1. TiO2(001) (anatase, initially bare) after HCl adsorption to a surface coverage of 10.9 per square nanometer, 1.28 nm² cell: r2SCAN+rVV10 (remark: a rebuilt layer, which a real surface needn't reach; from a provisional projection; the starting surface has a lower form) mean H-O ICOHP (added H bonded to 1 O) -8.82 eV, mean H-O bond order ICOBI (added H bonded to 1 O) 0.70
2. restructured, hydroxylated tetragonal-phase SrTiO3(001) slab, SrO-terminated, with OH bridging pairs of Sr and lattice OH, with 0.8 HF per square nanometre adsorbed, 1.21 nm² cell: r2SCAN+rVV10 (remark: a rebuilt layer, which a real surface needn't reach; from a provisional projection) mean H-O ICOHP (added H bonded to 1 O) -8.65 eV, mean H-O bond order ICOBI (added H bonded to 1 O) 0.67
3. (111)-oriented bixbyite Y2O3 fluorinated to 3.1 bridging F per nm² and then covered with 3.1 adsorbed HF per nm², 1.94 nm² cell: r2SCAN+rVV10 (remark: a rebuilt layer, which a real surface needn't reach; from a provisional projection) mean H-O ICOHP (added H bonded to 1 O) -9.39 eV, mean H-O bond order ICOBI (added H bonded to 1 O) 0.83
4. bare m-ZrO2(001) + 11.2 HF(ads)/nm² in a rearranged geometry, 1.07 nm² cell: r2SCAN+rVV10 (remark: a rebuilt layer, which a real surface needn't reach; from a provisional projection) mean H-O ICOHP (added H bonded to 1 O) -9.27 eV, mean H-O bond order ICOBI (added H bonded to 1 O) 0.76
5. rearranged form of fluorinated α-Al2O3(1-102), with terminal F and bridging F, after adsorbing 6.6 HF per nm², 1.22 nm² cell: r2SCAN+rVV10 (remark: a rebuilt layer, which a real surface needn't reach; from a provisional projection) mean H-O ICOHP (added H bonded to 1 O) -9.13 eV, mean H-O bond order ICOBI (added H bonded to 1 O) 0.74
6. initially pristine α-MoO3(010) with HF adsorbed at 7.0 nm⁻², 1.29 nm² cell: r2SCAN+rVV10 (remark: a rebuilt layer, which a real surface needn't reach; from a provisional projection; the slab may be too thin) mean H-O ICOHP (added H bonded to 1 O) -8.97 eV